Computed values

Compound, Space group, Functional, Remark, Result
Be2GeTiP4, I-4, GAM, doubtful, direction-averaged hole mass mh (harmonic mean) 1.871 mₑ
Cd2Zn3Se3Te2, R3m, MGGAC, -, direction-averaged hole mass mh (harmonic mean) 0.418 mₑ
CsK4H5, C2/m, r2SCAN, -, direction-averaged hole mass mh (harmonic mean) 1.666 mₑ
indium(III) arsenate, I-4, TASK, doubtful, direction-averaged hole mass mh (harmonic mean) 4.874 mₑ
BaCaLa2O5, Immm, PBEsol, doubtful, direction-averaged hole mass mh (harmonic mean) 0.957 mₑ
TiSi3C4, P3m1, PBEsol, -, direction-averaged hole mass mh (harmonic mean) 0.725 mₑ; G_VRH 89.34 GPa; VRH-averaged elastic modulus E 234.0 GPa; single-crystal elastic constant C11 415.0 GPa; single-crystal elastic constant C12 112.2 GPa
lithium fluorosilicate, P-31m, r2SCAN, doubtful, direction-averaged hole mass mh (harmonic mean) 6.600 mₑ
cesium calcium iodide, Cmcm, PBEsol, -, "direction-averaged hole mass mh (harmonic mean) 0.856 mₑ; G_VRH 7.40 GPa; VRH-averaged elastic modulus E 19.09 GPa; Poisson's ratio (Voigt–Reuss–Hill average) 0.290; speed of sound (longitudinal, polycrystalline) 2.400 km s⁻¹"
ScInCl4Br2, C2, r²SCAN+D3(BJ), doubtful, direction-averaged hole mass mh (harmonic mean) 1.649 mₑ
BeMg4S5, I-4m2, r2SCAN, -, direction-averaged hole mass mh (harmonic mean) 0.835 mₑ
CdGe2I6, C2/m, SCAN+rVV10, -, direction-averaged hole mass mh (harmonic mean) 1.033 mₑ
CaCdZn3Se5, Imm2, r2SCAN, -, direction-averaged hole mass mh (harmonic mean) 0.786 mₑ
Cd2HgSe2S, Cm, r2SCAN, -, direction-averaged hole mass mh (harmonic mean) 0.192 mₑ; maximum zone-centre phonon frequency ω_max of the modelled cell 266.1 cm⁻¹
Mg2NBr, R-3m, WC, -, direction-averaged hole mass mh (harmonic mean) 0.550 mₑ
BaHfAs2O8, C2/m, LDA, doubtful, direction-averaged hole mass mh (harmonic mean) 3.506 mₑ
SrCa2As2, P-3m1, PBEsol+D3(BJ), -, direction-averaged hole mass mh (harmonic mean) 0.489 mₑ